Calculated properties

HgPb₂Br₄ (C2/m) by r2SCAN+rVV10 => formation energy -1.00 eV per atom
MoNi8 (I4/mmm), (100) surface, 11.2 Å film by r2SCAN (remark: doubtful: the cells may be in different spin or electronic states, so their differences needn't come from the stated change) => density of states N(E) averaged over approximately E_F ± 0.2 eV 1.560 states/eV per atom
PbTa₂V₂O₁₁ (R-3m) by r2SCAN => volume per atom 15.1 Å3/atom
Au5Ag2Al (Pbam), (100) surface, 14.0 Å film by PBEsol (remark: doubtful) => density of states N(E) averaged over approximately E_F ± 0.2 eV 0.252 states/eV per atom
ZrAg₅ (C2/m) by PBEsol => formation energy -0.02 eV per atom
RuPt (10-11) surface (R-3m), thickness t = 4.7 Å by r2SCAN => mean nearest-neighbor separation 2.548 Å, height difference between the highest and lowest nuclei in the film 3.402 Å, minimum nearest-neighbour distance 2.494 Å
Ag₄Cu₃Al (11-20) surface (R3m), thickness t = 7.0 Å by r2SCAN => E_surf 1.11 J/m2
Nb₂Ir₆AlSi₃ (I4mm) by MACE-MPA-0 (machine-learned potential) => volume per atom 14.1 Å3/atom